Calculated properties

excess chlorine atom in a-Ta4N5, in one cell, at the most stable site, with nearby atoms Ta 2.48, Ta 2.54, Ta 2.59, Ta 2.64, Ta 2.67, N 2.76, N 2.81 Å away / DFT-r2SCAN (remark: a most stable site has a host atom moved to another place, and a lower one may have been missed; a learned potential made the glass) / q_Bader(Cl): -0.77 e / Cl partial volume (approx.): 10.8 Å^3 / largest displacement of any host atom (here N): 3.48 Å
polar orthorhombic (Pca21) Hf0.25Zr0.75O2 with Sr on 6.25% of the cation sites and compensating vacancies on 3.12% of the O sites, stress-free, one quasi-random Zr23Hf7Sr2O62 cell, single domain, axis 1 the long one and 3 along the polarization as counted from fluorite / r2SCAN+rVV10 / frozen-ion piezoelectric constant e33: 0.55 C/m2 / ion-relaxation contribution to e33: -2.09 C/m2 / clamped-ion elastic constant C33: 405 GPa
near-interface H interstitial at SiO2 on GaN(1-100), 1.3 Å into the GaN from interface 2, bonded to 1 N at charge +1, bonded to 3 Ga at charge -1 / DFT-HSE06 (remark: one site in one model; a metastable level; the H stays a proton, with its electrons on the stack's own atoms; its depth differs with its charge; this method missed its lab check; includes rebonding) / vertical charge transition level above the GaN VBM (charge -1 → 0): 1.04 eV / structural relaxation energy after vertical charging, q = -1 to q = 0: 1.90 eV / ΔQ between the relaxed geometries of charge states 0 and -1: 12.1 amu^½ Å
wurtzite indium nitride, carbon-for-indium substitution (CIn), charge +1, C relaxed off the site, no free-carrier scattering, 1e20 defects/cm³, averaged over directions / HSE06 (partly with r2SCAN force constants) + T-matrix and Boltzmann transport (remark: the same calculation in r2SCAN missed its lab check on dopants that give free carriers; the defect's scattering is probably a little low; from a small supercell, whose images affect the defect strongly; rough, as an atom is too loosely held to be harmonic) / lattice thermal conductivity κ_L at 200 K: 24.2 W/m-K / lattice thermal conductivity κ_L at 400 K: 19.0 W/m-K / lattice thermal conductivity κ_L at 600 K: 15.8 W/m-K
intermediate in the aqueous cleavage of the Si-N bond of Si(OSi(OH)3)(OH)2-NHSiH3 (a cluster model of nitride with silica on it) by two HF, 3 further explicit waters, etchant at 1 mol/L, its parts already together, associative path; at this point: adduct / ωB97M-V/SMD//B3LYP-D4 / WBI of the Si–N bond to the leaving group: 0.38 / partial charge on the central Si from IAO population analysis: 1.91 e / charge of the departing N atom in the intrinsic atomic orbital basis: -0.94 e / Si-F WBO (newly formed bond): 0.53
(-111)-oriented monoclinic HfO2 after surface hydroxylation (2.3 × 10¹⁴ terminal and 2.3 × 10¹⁴ bridging OH groups/cm²), O atom (bonded to C and Hf; one of 2 alike) of intact adsorbed Hf(OtBu)4, coverage 0.57 per nm² / PBEsol ΔSCF on r2SCAN+rVV10 geometries (remark: not checked against measurements) / core-level O 1s binding-energy shift (relative to O bonded to C and Hf in gaseous Hf(OtBu)4): -0.74 eV
wurtzite zinc oxide, bromine-for-oxygen substitution (BrO), charge +1, no free-carrier scattering, 1e20 defects/cm³, 300 K, relaxation-time approximation / r2SCAN + T-matrix and Boltzmann transport (remark: this method missed its lab check on dopants that give free carriers; the defect's scattering is probably a little low) / phonon frequency at 50% cumulative lattice thermal conductivity: 1.9 THz / Λ_ph at 50% cumulative κ_ph: 81 nm
amorphous In-Zn-O with In:Zn = 1:5, O atom (of a hydroxyl; neighbours Zn at 1.98 Å (which has 3 O), Zn at 2.01 Å (5 O), Zn at 2.08 Å (4 O); H at 0.996 Å; 1.0 Å from the defect) at interstitial H (charge -1; as a hydroxyl; nearest metals Zn at 2.4 Å, Zn at 2.4 Å, Zn at 2.4 Å, Zn at 2.6 Å and Zn at 2.7 Å) / DFT-r2SCAN (remark: such values missed their lab check; a learned potential made the glass; metals trap two of the electrons, and in HSE06 such forms are almost never as stable as charge +1; includes a lasting rearrangement of the glass) / ¹⁷O QCC (C_Q): -4.08 MHz / electric-field-gradient (EFG) asymmetry η: 0.68
cristobalite-like germanium diselenide (I-42d), manganese-for-germanium substitution (MnGe) / DFT-HSE06 (remark: this method missed its lab check on levels) / zero-phonon line energy E_ZPL for capture of a hole by the defect with charge -2: 1.31 eV / structural relaxation energy after a defect of charge -2 captures a hole: 0.25 eV / mean phonon energy of the q → q + 1 hole-capture transition with q = -2: 25 meV / lower-bound estimate of the Huang–Rhys parameter S for hole trapping in charge state -2: 10.0 / classical nonradiative hole-trapping barrier (defect charge -2 before capture): 1.14 eV / luminescence band maximum for radiative capture of a hole by the defect with charge -2: 1.06 eV
α-cristobalite SiO2(101) at 4.9 NH2/nm², etch step (*O)3SiF + HF(g) → (*O)2SiF2 + *OH (HF breaking the Si-O back bond), 1.63 nm² cell / transition-state theory on HSE06-D3(BJ)//r2SCAN+rVV10 with a CCSD(T) cluster correction (remark: r2SCAN+rVV10 missed its lab check on barriers; the surface is metastable, as it has a lower form) / log10 of the elementary-step rate per free surface site in s⁻¹ from the gas at p = 1 Torr and T = 25 °C: -14.8 / log10 of the elementary-step rate per free surface site in s⁻¹ from the gas at p = 1 Torr and T = 250 °C: -7.4 / log10 of the elementary-step rate per free surface site in s⁻¹ from the gas at p = 1 Torr and T = 600 °C: -3.4 / log₁₀[k(25 °C)/s⁻¹] for reaction from the adsorbed complex: -14.5 / log₁₀[k(250 °C)/s⁻¹] for reaction from the adsorbed complex: -3.0 / log₁₀[k(600 °C)/s⁻¹] for reaction from the adsorbed complex: 3.1
SiO2 on Si(111) (model 2), Si dangling bond (backed by three Si, a centre of the Pb family) (charge -1; 0.6 Å into the Si from the interface; nearest its centre are Si at 0.0 Å, Si at 2.4 Å and Si at 2.4 Å) in a stack / PBEsol on HSE06 geometries (remark: atoms' shifts narrowly missed their lab check; one small model of the interface) / defect-induced ΔE_B(O 1s) (initial state, one atom 3.9 Å from the defect center, lower of 2 distinct values there): -0.42 eV / initial-state contribution to the defect-induced O 1s binding-energy shift ΔE_B of an individual atom 3.9 Å from the defect center (algebraically higher of 2 distinct shifts at that distance): -0.34 eV / initial-state Si 2p binding energy shift due to the defect, for a single atom 3.9 Å from the defect centre: -0.38 eV / defect-induced O 1s core-level binding energy shift (initial-state approximation, mean of 2 atoms at 4.0 Å from the defect centre): -0.33 eV
Sn substituted at the Ni position in non-crystalline Ni55W45, mean over sites / PBEsol on r2SCAN geometries (remark: the same calculation in r2SCAN missed its lab check; a learned potential made the glass; some hops end in hardly any well; only 1 site gave a value; sites were chosen for an easy hop of the host's atom) / vacancy-hop activation energy relative to Ni self-diffusion (migration barrier difference minus binding energy): -0.08 eV
zinc blende AlN with Ti on 8.33% of the cation sites and C on 8.33% of the anion sites, stress-free, one quasi-random Al44Ti4C4N44 cell / r2SCAN+rVV10 / effective coordination of C atoms: 4.0 / mean bond length at C sites: 1.948 Å
Ag segregated at the Σ7 (321)[-111] symmetric tilt grain boundary in fcc Rh, one solute atom per 0.81 nm² / DFT-PBEsol (remark: only its sign in r2SCAN was checked against measurements) / Rice-Wang strengthening energy per solute atom (positive = strengthening, negative = embrittling), solute in its most stable site on either fracture surface: -1.43 eV
the aqueous reaction H2O2 + Si(OH)(NHSiH3)3 → SiH3(NH2) + Si(OH)(OOH)(NHSiH3)2, undissociated molecules at 1 mol/L in pure water, no explicit solvent / DLPNO-CCSD(T)/CBS//B3LYP-D4 plus ωB97M-V/SMD solvation (remark: checked against only a few measurements) / free energy of reaction ΔG_r (T = 25 °C): -17.7 kJ/mol
vacancy-compensated Gd-doped Pca2₁ ZrO2, Gd on 12.5% of cation sites and vacancies on 3.12% of O sites, (001) film at +2% biaxial strain, one quasi-random Zr28Gd4O62 cell / r2SCAN+rVV10 (remark: a more distorted form of the stress-free polar phase is lower) / effective coordination of Gd atoms: 6.8 / mean bond length at Gd sites: 2.347 Å / effective coordination of Zr atoms: 6.4 / mean bond length at Zr sites: 2.148 Å / effective coordination of O atoms: 3.2 / mean bond length at O sites: 2.162 Å